diamond cubic Si (space group Fd-3m, no. 227), (C(Si) + Cu(i)) complex, μ_tot(q = +1) = 0 μB, μ_tot(q = 0) = 1 μB; HISS (remark: one charge is never the lowest (negative U); the pair isn't bound at some charges; such values missed their lab check); luminescence band width at 0 K for capture of an electron by the defect with charge +1: 0.06 eV; FWHM at 0 K of the luminescence from hole capture by a centre of charge 0: 0.08 eV
monoclinic HfO2 (space group P21/c, no. 14), point defect Rh(Hf), net spin moment: 1 μB for charge -2, 0 μB for charge -3, metastable defect configuration for charge -2; DD-r2SCAN (remark: such values missed their lab check); luminescence band width at 0 K for capture of an electron by the defect with charge -2: 0.47 eV
alpha-quartz SiO2 (space group P3221, no. 154), point defect Sc(Si), net spin moment: 2 μB for charge +1, 1 μB for charge 0, metastable defect configuration for charge +1; HISS (remark: the same atoms are lower as another defect; such values missed their lab check); luminescence band width at 0 K for capture of an electron by the defect with charge +1: 0.76 eV
beta-Si3N4 (space group P63/m), Hg on Si's site, net spin 2 μB at charge 0 and 1 μB at charge -1; DD-r2SCAN (remark: such values missed their lab check); luminescence band width at 0 K for capture of an electron by the defect with charge 0: 0.46 eV; FWHM at 0 K of the luminescence from hole capture by a centre of charge -1: 0.42 eV
4H-SiC (space group P63mc, no. 186), (F(C) + V(Si)) complex, h site of Si, k site of C, net magnetization 2 μB in the +1 charge state and 1 μB in the 0 charge state, 0 charge state in a metastable structure; hybrid DFT (HSE06) (remark: such values missed their lab check); FWHM at 0 K of the luminescence from hole capture by a centre of charge 0: 0.37 eV
wurtzite GaN (space group P63mc), Sc on Ga's site next to a vacancy of N, net spin 1 μB at charge +2 and 0 μB at charge +1; DD-r2SCAN (remark: such values missed their lab check); luminescence band width at 0 K for capture of an electron by the defect with charge +2: 0.41 eV
monoclinic ZrO2, point defect Os(Zr), μ_tot(q = +1) = 3 μB, μ_tot(q = 0) = 2 μB; DFT (r2SCAN) (remark: the host also self-traps holes; such values missed their lab check); FWHM at 0 K of the luminescence from hole capture by a centre of charge 0: 0.50 eV
beta-Ga2O3 (space group C2/m), Ni on Ga's site, on the Ga site with 6 O neighbours at a mean 2.00 Å, net spin 1 μB at charge 0 and 2 μB at charge -1; hybrid DFT (HSE06) (remark: a lower electronic state was found; the host also self-traps holes; such values missed their lab check); FWHM at 0 K of the luminescence from hole capture by a centre of charge -1: 0.52 eV
zinc-blende GaAs, point defect Ni(Ga), μ_tot(q = -1) = 2 μB, μ_tot(q = -2) = 1 μB; HISS (remark: such values missed their lab check); luminescence band width at 0 K for capture of an electron by the defect with charge -1: 0.11 eV; FWHM at 0 K of the luminescence from hole capture by a centre of charge -2: 0.12 eV
InGaZnO4 (space group P2/m), Ag on Ga's site, with its cations ordered, net spin 1 μB at charge -1 and 0 μB at charge -2; HISS (remark: such values missed their lab check); FWHM at 0 K of the luminescence from hole capture by a centre of charge -2: 0.50 eV
zinc-blende SiGe (space group F-43m), S on Si's site, an ordered alloy, net spin 1 μB at charge +1 and 0 μB at charge 0; DFT (r2SCAN) (remark: such values missed their lab check); luminescence band width at 0 K for capture of an electron by the defect with charge +1: 0.06 eV; FWHM at 0 K of the luminescence from hole capture by a centre of charge 0: 0.06 eV
α-Al2O3 (space group R-3c), Br on O's site, net spin 1 μB at charge +4 and 2 μB at charge +3, in a metastable form at charge +3; DFT (r2SCAN) (remark: it has rearranged away from the named sites; one charge is never the lowest (negative U); the spin is unsure; a lower electronic state was found; an unsure charge correction; such values missed their lab check); luminescence band width at 0 K for capture of an electron by the defect with charge +4: 0.79 eV